First-principles data

When a Si(P) center (10-fold site) in Cs3RbCu2P2 (Pm) (on 1 of 8 sublattice sites) is calculated with SevenNet-0 (machine-learned potential) (remark: doubtful: it relaxed to a cell whose proportions differ from the given one's by over 8%), the substitutional energy is 1.64 eV.

When Ga5NAs4(100) (Imm2) (5.8 Å thick layer) is calculated with r²SCAN+SOC, the electron affinity χ is 4.52 eV.

We ran HSE06 on Cs2KIrF6 (Fm-3m) and found that its computed smallest valence-to-conduction band gap at the same k-point is 4.693 eV.

We ran r2SCAN on LaVNiP2(100) (I-4m2) (5.7 Å thick layer) and found that its electron work function is 3.83 eV.